FeCoAl12 (Amm2) / r²SCAN / density 3.55 g/cm^3
ScCuSb2 (P4/nmm) / r²SCAN / density 6.97 g/cm^3
WO5P (Pna21) / r2SCAN+U / density 4.99 g/cm^3
Au2AgMg (Fm-3m) / r²SCAN (remark: elastically unstable) / density 12.5 g/cm^3
Mo4O11 (Cc) / r2SCAN+U / density 4.03 g/cm^3
Al2Sr5F16 (Ccce) / r²SCAN / density 4.03 g/cm^3
SnRbPS4 (P21/m) / r2SCAN+rVV10 / density 3.37 g/cm^3
DyCs2Cl5 (Pnma) / r2SCAN+rVV10 / density 3.84 g/cm^3
Co7Ho2B3 (P6/mmm) / r²SCAN / density 9.42 g/cm^3
C14H4N2O8Zn2 (P42/mnm) / r2SCAN+rVV10 / density 1.54 g/cm^3
Sr2NiWO6 (strontium nickel tungstate) (C2/m) / r2SCAN+U / density 6.94 g/cm^3; vs measured: Sr2NiWO6 (tetragonal double perovskite, I4/m): density = 6.97 g/cm³ (powder, nanostructure, 292 K, X-ray density, nanocrystalline, 49 nm crystallites, XRD Rietveld refinement)
AgMnS2O8 (C2/m) / r2SCAN+U / density 3.92 g/cm^3
VMn2F8 (I-42m) / r2SCAN+U (remark: elastically unstable) / density 4.21 g/cm^3
Heusler AlZrPd2 / r²SCAN / density 8.30 g/cm^3
Ru2La5Ge (I4/mcm) / r²SCAN / density 7.45 g/cm^3
Nb4VMn5 (P4/mmm) / r²SCAN / density 8.08 g/cm^3
Zn3Au2Pt (P4/mmm) / r²SCAN / density 14.3 g/cm^3
Zn4PdCa2Si3 (P-4m2) / r²SCAN / density 4.98 g/cm^3
PmSm4N5 (I4) / r²SCAN (remark: 4f levels left out) / density 8.36 g/cm^3
LaMg2Co9 (R-3m) / r²SCAN / density 7.17 g/cm^3
SrLaMn2O6 (half-doped LSMO) (I-42m) / r2SCAN+U / density 6.24 g/cm^3; vs measured: La0.5Sr0.5MnO3 (alloy, rhombohedral perovskite, R-3c): density = 6.24 g/cm³ (powder XRD Rietveld)
CuCaF5 (C2/c) / r²SCAN / density 3.42 g/cm^3
Ca4P (Pm-3m) / r2SCAN+rVV10 / density 1.75 g/cm^3
MnRb4SbCl12 (P4/mmm) / r2SCAN+U+rVV10 / density 3.18 g/cm^3